## Ba3In2P4 (C2/c), Cd substituting for In, 1 in 8
DFT (r2SCAN) results
calculated widest band gap in the vicinity of the Fermi level: 1.497 eV
calculated gap between the highest occupied and lowest unoccupied levels: 0.000 eV

## orthorhombic Rb₂LiAsO₄ (Cmc2₁, #36), F incorporated on the O sublattice (F_O) (site 3 of 3), 1/24 substitution
TM results
remark: doubtful
calculated widest band gap in the vicinity of the Fermi level: 1.649 eV

## hexagonal HgP₂ (P6₃/mmc, #194)
hybrid DFT (HSE06) results
calculated widest band gap in the vicinity of the Fermi level: 0.338 eV
calculated gap between the highest occupied and lowest unoccupied levels: 0.338 eV

## ilmenite NiTiO₃ (R3̄, #148)
DD-r2SCANH results
remark: not the ground state
calculated widest band gap in the vicinity of the Fermi level: 3.523 eV
calculated gap between the highest occupied and lowest unoccupied levels: 3.523 eV
largest local magnetic moment (spin contribution): 1.689 Bohr magnetons
measured: ordered moment = 2.25 μB (ilmenite, for Ni)

## trigonal RuCd₂C₆N₆ (P3̄1m, #162), As incorporated on the N sublattice (As_N), 1/18 substitution
hybrid DFT (HSE06) results
calculated widest band gap in the vicinity of the Fermi level: 3.205 eV
calculated gap between the highest occupied and lowest unoccupied levels: 3.205 eV

## trigonal CdZn₅S₄Te₂ (P3m1, #156), neutral vacant S site (Va_S) (site 2 of 4), supercell size: 36 atoms
DD-RSH-CAM+SOC results
calculated widest band gap in the vicinity of the Fermi level: 1.024 eV
calculated gap between the highest occupied and lowest unoccupied levels: 1.024 eV

## rhombohedral CdZn₆S₇ (R3m, #160)
hybrid DFT (HSE06) results
calculated widest band gap in the vicinity of the Fermi level: 2.776 eV
calculated gap between the highest occupied and lowest unoccupied levels: 2.776 eV

## monoclinic CdZnGeO₄ (Cm, #8), neutral vacant Cd site (Va_Cd) (5-fold site), supercell size: 28 atoms
r2SCAN+D3(BJ)-ATM results
calculated widest band gap in the vicinity of the Fermi level: 1.535 eV
calculated gap between the highest occupied and lowest unoccupied levels: 0.000 eV

## trigonal ZnS (P3m1, #156), Ir incorporated on the Zn sublattice (Ir_Zn) (site 1 of 8), x_Ir = 3.12%
hybrid DFT (HSE06) results
remark: doubtful: the moment doesn't fit the electron count, so bands are partly filled on this k-mesh
calculated widest band gap in the vicinity of the Fermi level: 0.447 eV
calculated gap between the highest occupied and lowest unoccupied levels: 0.000 eV
M_tot per cell: 1.5 Bohr magnetons
largest local magnetic moment (spin contribution): 0.927 Bohr magnetons
measured: undoped ZnS (zinc blende, F-43m): band gap = 3.68 eV (direct, bulk)

## triclinic Pb₅CdSe₃Te₃ (P1, #1)
DFT (r2SCAN) results
calculated widest band gap in the vicinity of the Fermi level: 0.937 eV
calculated gap between the highest occupied and lowest unoccupied levels: 0.937 eV

## monoclinic CaV₂O₅ (P2₁/m, #11), Ir incorporated on the Ca sublattice (Ir_Ca), 1/4 substitution
evGW@r2SCAN results
calculated widest band gap in the vicinity of the Fermi level: 1.904 eV
calculated gap between the highest occupied and lowest unoccupied levels: 1.904 eV

## triclinic PdSe₆Br₂ (P1̄, #2), neutral vacant Br site (Va_Br), supercell size: 27 atoms
HSE06+D3(BJ) results
calculated widest band gap in the vicinity of the Fermi level: 1.200 eV
calculated gap between the highest occupied and lowest unoccupied levels: 1.200 eV
M_tot per cell: 1 Bohr magnetons
largest local magnetic moment (spin contribution): 0.558 Bohr magnetons